Computed values

Task: estimate the r2SCAN+rVV10 result for CsRb2TeF in P4/mmm.
Answer: quadrupole coupling size (Rb) 13.3 MHz, highest NQR line (Rb) 6.63 MHz, field gradient Vzz (Te) 6.26 ×10²¹ V/m², field gradient's asymmetry (Te) 0.00, field gradient Vzz (F) -1.31 ×10²¹ V/m² and field gradient's asymmetry (F) 0.00

Q: What does r2SCAN shifted to the HSE06 gap give for Sm3(BO3)S3 in P-1, no. 2?
A: The refractive index at long wavelengths is 2.31, the electronic permittivity is 5.33, the refractive index at 589 nm is 2.42, the birefringence at long wavelengths is 0.061, the birefringence at 589 nm is 0.078 and the onset of direct absorption at 1 per μm is 2.89 eV.

Q: What does r2SCAN give for ordered TiIn0.75Ga0.25 in P4/mmm, no. 123?
A: The volume is 18.2 Å³/atom.

Q: What does r2SCAN give for Ba4Au3Bi in I4/mmm, no. 139?
A: The states at the Fermi level is 0.67 per eV per atom.